DFT results

1. amorphous Si3N4 with 4.3 NH2 and 4.3 NH per nm², carrying the product of Ru(chd)(CO)3 → Ru(chd)(CO)2* + CO, reaction Ru(chd)(CO)2* + H2 → Ru(chd)(CO)2(H2) (which leaves the surface), 1.16 nm² cell, gas at 10 Pa: transition-state theory on rev-vdW-DF2//r²SCAN+rVV10 (remark: not checked against measurements; its edge-sharing tetrahedra may be unusually reactive; one patch of a glass that a learned potential made; the slab has a lower form) Arrhenius activation energy of the surface reaction starting from the adsorbed state at 250 °C 0.86 eV, lg(k/s⁻¹) for the reaction starting from the adsorbed state, 250 °C 4.2, log10 of the rate constant of the reverse reaction in s⁻¹ at 250 °C 8.8, log10 of the reactive sticking coefficient at 250 °C -8.1
2. a-Ta$_2$O$_5$ with an OH site density of 4.7 sites/nm², reaction O-H* + Ru(EtCp)2 → O-Ru(EtCp)* + EtCpH (Ru(EtCp)2 = bis(ethylcyclopentadienyl)ruthenium), 1.27 nm² cell, gas at 10 Pa: transition-state theory on HSE06-D3(BJ)//r²SCAN+rVV10 (remark: r2SCAN+rVV10 missed its lab check on sticking probabilities; one patch of a glass that a learned potential made; the slab has a lower form) Arrhenius activation energy of the surface reaction starting from the adsorbed state at 250 °C 1.70 eV, lg(k/s⁻¹) for the reaction starting from the adsorbed state, 250 °C -4.8, log10 of the rate constant of the reverse reaction in s⁻¹ at 250 °C 11.8, log10 of the reactive sticking coefficient at 250 °C -8.1
3. methyl-functionalized amorphous SiO$_2$ (model of SiOCH) with 2.8 Si-CH$_3$/nm² and 1.4 OH/nm², reaction O-H* + Ru(EtCp)2 → O-Ru(EtCp)* + EtCpH (Ru(EtCp)2 = bis(ethylcyclopentadienyl)ruthenium) at a full inhibitor layer of methanesulfonic acid (bound by MeSO3H + OH* → CH3SO3* + H2O; 0.7 per nm²), 1.45 nm² cell, gas at 10 Pa: transition-state theory on ωB97M-V//r²SCAN+rVV10 (remark: not checked against measurements; one patch of a glass that a learned potential made; the slab may have a lower form; with estimated vibrations) Arrhenius activation energy of the surface reaction starting from the adsorbed state at 250 °C 2.64 eV, lg(k/s⁻¹) for the reaction starting from the adsorbed state, 250 °C -12.3, log10 of the rate constant of the reverse reaction in s⁻¹ at 250 °C 6.4, k$_B$ T² d ln k$_{des}$/dT for the gaseous product at 250 °C 1.14 eV, log10 k in s⁻¹ for the product desorption step at 250 °C 8.3, log10 of the reactive sticking coefficient at 250 °C -24.3
4. clean Mo(110) surface, reaction Mo(C6H6)2 → C12H11Mo* + H* (by C-H scission) at a full inhibitor layer of aniline (bound by aniline → C6H6N* + ½ H2; 2.6 per nm²), 1.54 nm² cell, gas at 10 Pa: transition-state theory on optB88-vdW//r²SCAN+rVV10 (remark: not checked against measurements; an unconfirmed saddle; the inhibitors move aside, over an unknown barrier; with estimated vibrations) Arrhenius activation energy of the surface reaction starting from the adsorbed state at 250 °C 1.46 eV, lg(k/s⁻¹) for the reaction starting from the adsorbed state, 250 °C -2.3, log10 of the rate constant of the reverse reaction in s⁻¹ at 250 °C 11.4
5. Mo native oxide, modeled as a-MoO$_3$ with 4.1 OH/nm², reaction OH* + AcOH → OAc* + H2O (AcOH = acetic acid), 1.46 nm² cell, gas at 10 Pa: transition-state theory on r²SCAN+rVV10 (remark: this method missed its lab check on sticking probabilities; a lower path may exist; one patch of a glass that a learned potential made) Arrhenius activation energy of the surface reaction starting from the adsorbed state at 250 °C 0.60 eV, log10 of the prefactor of the reaction from the adsorbed state in s⁻¹ at 250 °C 12.2, lg(k/s⁻¹) for the reaction starting from the adsorbed state, 250 °C 6.4, log10 of the rate constant of the reverse reaction in s⁻¹ at 250 °C 12.1, log10 of the reactive sticking coefficient at 250 °C -1.5
6. a-Al$_2$O$_3$ with an OH site density of 7.2 sites/nm², reaction [C4H12NSi]* + Mo(cht)(CO)3 → [C4H12NSi]Mo(cht)(CO)2* + CO (Mo(cht)(CO)3 = tricarbonyl(cycloheptatriene)molybdenum) at a full inhibitor layer of bis(dimethylamino)dimethylsilane (bound by SiMe2(NMe2)2 + H* → SiC4H12N* + C2H7N; 1.8 per nm²), 1.11 nm² cell, gas at 10 Pa: transition-state theory on ωB97M-V//r²SCAN+rVV10 (remark: not checked against measurements; a spectator ligand has slipped on or left its metal; an unconfirmed saddle; one patch of a glass that a learned potential made; the slab has a lower form; with estimated vibrations) Arrhenius activation energy of the surface reaction starting from the adsorbed state at 250 °C 1.56 eV, lg(k/s⁻¹) for the reaction starting from the adsorbed state, 250 °C -3.2, log10 of the rate constant of the reverse reaction in s⁻¹ at 250 °C 8.8, log10 of the reactive sticking coefficient at 250 °C -15.1
7. a-TiO$_2$ with an OH site density of 4.1 sites/nm², reaction C4H9S* + H2 → BuSH + H* at a full inhibitor layer of butanethiol (bound by BuSH + OH* → C4H9S* + H2O; 2.7 per nm²), 1.46 nm² cell, gas at 10 Pa: transition-state theory on HSE06-D3(BJ)//r²SCAN+rVV10 (remark: r2SCAN+rVV10 missed its lab check on layers' densities and losses; one patch of a glass that a learned potential made) Arrhenius activation energy of the surface reaction starting from the adsorbed state at 250 °C 0.87 eV, lg(k/s⁻¹) for the reaction starting from the adsorbed state, 250 °C 1.6, log10 of the rate constant of the reverse reaction in s⁻¹ at 250 °C 10.9, k$_B$ T² d ln k$_{des}$/dT for the gaseous product at 250 °C 1.09 eV, log10 k in s⁻¹ for the product desorption step at 250 °C 7.2, log10 of the reactive sticking coefficient at 250 °C -14.7
8. Cu2O(100) with 5.6 bridging OH per nm² (a model of copper's native oxide), reaction O-H* + Hf(NMe2)4 → O-Hf(NMe2)3* + HNMe2 (Hf(NMe2)4 = tetrakis(dimethylamido)hafnium) at a full inhibitor layer of 3-hexyne (bound by hexyne + H* → C6H11*; 2.8 per nm²), 1.43 nm² cell, gas at 10 Pa: transition-state theory on optB88-vdW//r²SCAN+rVV10 (remark: not checked against measurements; with estimated vibrations) Arrhenius activation energy of the surface reaction starting from the adsorbed state at 250 °C 2.00 eV, lg(k/s⁻¹) for the reaction starting from the adsorbed state, 250 °C -9.4, log10 of the rate constant of the reverse reaction in s⁻¹ at 250 °C 13.0, log10 of the reactive sticking coefficient at 250 °C -22.1
9. clean W(110) surface, reaction MoCl5 → MoCl4* + Cl* at a full inhibitor layer of pyridine (bound by pyridine → C5H4N* + ½ H2; 4.7 per nm²), 1.48 nm² cell, gas at 10 Pa: transition-state theory on optB88-vdW//r²SCAN+rVV10 (remark: not checked against measurements; each molecule is taken to wait as the bound ion; from a constrained structure, not a true saddle; the adsorbed precursor is ionized, so this holds only at about one per cell; the inhibitors move aside, over an unknown barrier; the top may be a constrained point on the way into the layer; with estimated vibrations) Arrhenius activation energy of the surface reaction starting from the adsorbed state at 400 °C 0.92 eV, lg(k/s⁻¹) for the reaction starting from the adsorbed state, 400 °C 5.3, log10(forward TOF / s⁻¹) at 400 °C, without the back reaction 4.1
10. clean TiN(100) surface, reaction MoCl5 → MoCl4* + Cl* at a full inhibitor layer of trichloro(propyl)silane (bound by Si(nPr)Cl3 → SiC3H7Cl2* + Cl*; 1.7 per nm²), less one molecule per cell,, 1.78 nm² cell, gas at 10 Pa: transition-state theory on r²SCAN+rVV10 (remark: not checked against measurements; an unconfirmed saddle; its electronic state is in doubt; with estimated vibrations) Arrhenius activation energy of the surface reaction starting from the adsorbed state at 400 °C 1.04 eV, log10 of the prefactor of the reaction from the adsorbed state in s⁻¹ at 400 °C 13.2, lg(k/s⁻¹) for the reaction starting from the adsorbed state, 400 °C 5.4, log10 of the rate constant of the reverse reaction in s⁻¹ at 400 °C 5.8, log10(forward TOF / s⁻¹) at 400 °C, without the back reaction 4.1
11. a-HfO$_2$ with an OH site density of 6.7 sites/nm², reaction O-H* + Hf(MeCp)2Me(OMe) → O-Hf(MeCp)2Me* + MeOH (Hf(MeCp)2Me(OMe) = methoxo(methyl)bis(methylcyclopentadienyl)hafnium), 1.19 nm² cell, gas at 10 Pa: transition-state theory on optB88-vdW//r²SCAN+rVV10 (remark: r2SCAN+rVV10 missed its lab check on sticking probabilities; a lower path may exist; one patch of a glass that a learned potential made) Arrhenius activation energy of the surface reaction starting from the adsorbed state at 250 °C 0.97 eV, lg(k/s⁻¹) for the reaction starting from the adsorbed state, 250 °C 2.1, log10 of the rate constant of the reverse reaction in s⁻¹ at 250 °C 10.4, log10 of the reactive sticking coefficient at 250 °C -2.1
12. clean Ru(0001) surface, reaction HfCp(NMe2)3 → C11H22HfN3* + H* (by C-H scission; HfCp(NMe2)3 = (cyclopentadienyl)tris(dimethylamido)hafnium) at a full inhibitor layer of CF3COOH (bound by CF3COOH → C2O2F3* + ½ H2; 6.3 per nm²), 1.57 nm² cell, gas at 10 Pa: transition-state theory on optB88-vdW//r²SCAN+rVV10 (remark: not checked against measurements; from a constrained structure, not a true saddle; the adsorbed precursor is ionized, so this holds only at about one per cell; the inhibitors move aside, over an unknown barrier; with estimated vibrations) Arrhenius activation energy of the surface reaction starting from the adsorbed state at 250 °C 5.30 eV, lg(k/s⁻¹) for the reaction starting from the adsorbed state, 250 °C -42.7
13. bare Cu(111), reaction Ru(EtCp)2 → C14H17Ru* + H* (by C-H scission; Ru(EtCp)2 = bis(ethylcyclopentadienyl)ruthenium) at a full inhibitor layer of ethanol (bound by EtOH → C2H5O* + ½ H2; 4.7 per nm²), less one molecule per cell,, 1.48 nm² cell, gas at 10 Pa: transition-state theory on r²SCAN+rVV10 (remark: not checked against measurements; an unconfirmed saddle; the inhibitors move aside, over an unknown barrier; with estimated vibrations) Arrhenius activation energy of the surface reaction starting from the adsorbed state at 250 °C 1.17 eV, log10 of the prefactor of the reaction from the adsorbed state in s⁻¹ at 250 °C 13.9, lg(k/s⁻¹) for the reaction starting from the adsorbed state, 250 °C 2.6, log10 of the rate constant of the reverse reaction in s⁻¹ at 250 °C 2.7, log10 of the reactive sticking coefficient at 250 °C -9.3